Calculated properties

cubic Hf2ReOs in Fm-3m
functional: DFT (PBEsol)
theoretical band gap Eg: 0.0 eV

trigonal BaZn2P2 in P-3m1
functional: HSE06 hybrid DFT
theoretical band gap Eg: 1.2 eV

cubic V7Pt in Pm-3
functional: r2SCAN meta-GGA
magnetization M: 0.0 Bohr magnetons per atom

monoclinic RbKTa2O6 in Cm
functional: r2SCAN meta-GGA
mass per unit volume: 7.46 g cm⁻³
energy above the convex hull of competing phases: 11 meV atom⁻¹
E_coh: 6.33 eV atom⁻¹

rhombohedral CaPbS2 in R-3m
functional: r2SCAN+rVV10
orientation-averaged dn/dp: 8.78 10⁻³ per GPa
max. stress optical coefficient (SOC): 30.17 per TPa
maximum acousto-optic figure of merit M2 for longitudinal waves: 15.43 10⁻¹⁵ s³/kg
maximum n⁷p²/(ρv) for Brillouin scattering: 862 10⁻⁹ m² s/kg

FeSi-type ZrSb
functional: PBEsol, fully quasi-harmonic
mean linear thermal expansion coefficient at 300 K (full QHA, PBEsol): 9.2 ×10⁻⁶ K⁻¹

rhombohedral Sr2Ag2I in R-3m
functional: r2SCAN+rVV10
width of the transparency window above the lowest plasmon: 0.00 eV
energy width of the hyperbolic regime: 0.42 eV
CIELAB chroma C*ab: 12
L* value: 75
a* (redness/greenness): 0.00
b* component in CIE L*a*b* color space: 12

Zn(OH)F in Pnma
functional: G0W0@r2SCAN (with r2SCAN's spin-orbit coupling added)
theoretical min. direct gap (G0W0, incl. SOC): 6.22 eV
theoretical G₀W₀+SOC gap difference Eg(direct) − Eg(fundamental): 0.00 eV

tetragonal WSBr4 in I4
functional: DD-r2SCANH with spin-orbit coupling
lowest direct band-to-band transition energy minus band gap in DD-r2SCANH: 0.05 eV

hexagonal BaGaSn in P6_3/mmc
functional: DFT (PBEsol)
heat of formation: -0.6 eV atom⁻¹

tetragonal Ir5Zn2GeB2 in P4/mbm
functional: r2SCAN meta-GGA
average volume per atom: 13 Å3/atom

211 MAX phase Ti2AlC, wavelength: 800, thickness: 10
functional: PBEsol, for the best-conducting or the mean polarisation
remark: above a zero of ε1 at 1.59 eV that is too damped to count
lowest plasmon excitation energy (polarization-averaged or polarized along the best-conducting direction): 16.38 eV

tetragonal LiCuO2 in P4_12_12
functional: HSE06 hybrid DFT
theoretical band gap Eg: 2.5 eV

rhombohedral Cs4Cu3Cd5Sb15 in R3
functional: HSE06 hybrid DFT
theoretical min. direct gap: 1.08 eV

HfGe in Cmcm, element: Ge
functional: PBEsol, harmonic
lowest Γ-point optical phonon frequency (PBEsol, negative if imaginary): 82 cm-1
highest Γ-point phonon frequency without LO-TO splitting (PBEsol): 243 cm-1
lowest phonon frequency at cell-doubling q-points (PBEsol, negative if imaginary): 58 cm-1
PBEsol frequency of the most unstable phonon mode (negative, or 0 if no mode is unstable): 0 cm-1
maximum phonon frequency (PBEsol): 253 cm-1
⟨ωph⟩ from PBEsol: 157 cm-1

rhombohedral Ho3Mg2Si2P2 in R-3m
functional: r2SCAN meta-GGA
heat of formation: -1.0 eV atom⁻¹

orthorhombic RbAc2CuTeSe3 in Cmcm
functional: r2SCAN meta-GGA
average volume per atom: 33 Å3/atom

hexagonal CsB2C4 in P-6m2
functional: r2SCAN meta-GGA
heat of formation: 1.3 eV atom⁻¹

ε-GaSe
functional: r2SCAN+D4
mean conduction-band effective mass parallel to the layers: 0.20 m_0

tetragonal BaCdTiSe4 in I-4
functional: r2SCAN meta-GGA
heat of formation: -1.4 eV atom⁻¹

cubic K3NbSe4 in I-43m
functional: r2SCAN meta-GGA
magnetization M: 0.0 Bohr magnetons per atom

KSbTe2 in R-3m
functional: HSE06 hybrid DFT
theoretical min. direct gap: 1.66 eV

orthorhombic LiSbO3 in Pnma
functional: HSE06 hybrid DFT
theoretical min. direct gap: 3.99 eV

BaHF in F-43m
functional: r2SCAN meta-GGA
heat of formation: -2.4 eV atom⁻¹

HfMoRh2Ge2 in P21/m
functional: r2SCAN meta-GGA
transport spin polarisation Pt (negative for minority spin): 9 %
smallest principal plasma frequency: 2.03 eV
highest Drude plasma frequency along any direction: 2.44 eV
resistivity–MFP product: 25.6 10⁻¹⁶ Ω m²
minimum ρλ over the transport axes: 22.7 10⁻¹⁶ Ω m²
highest ρλ among the transport axes: 31.6 10⁻¹⁶ Ω m²

hexagonal Ba3Ti3O6(BO3)2 in P-62m
functional: r2SCAN meta-GGA
magnetization M: 0.0 Bohr magnetons per atom

cubic Hf2TaRe in Fm-3m
functional: r2SCAN+rVV10
mass per unit volume: 16.32 g cm⁻³
energy above the convex hull of competing phases: 274 meV atom⁻¹
E_coh: 7.44 eV atom⁻¹
DOS at EF: 0.95 per eV per atom

orthorhombic KSbO2 in Ama2
functional: HSE06 hybrid DFT
theoretical band gap Eg: 3.6 eV

CaBrCl in Pbca
functional: G0W0 with spin-orbit coupling
theoretical band gap Eg: 7.7 eV

LiAlSi3 in P3m1
functional: r2SCAN meta-GGA
mass per unit volume: 2.13 g cm⁻³
E_coh: 3.75 eV atom⁻¹
DOS at EF: 0.242 per eV per atom

CaI2 in P-3m1
functional: HSE06 hybrid DFT
theoretical min. direct gap: 5.20 eV

cubic BaTaO3 in Pm-3m, wavelength: 496, thickness: 200
functional: r2SCAN, for the best-conducting or the mean polarisation
lowest plasmon excitation energy (polarization-averaged or polarized along the best-conducting direction): 2.04 eV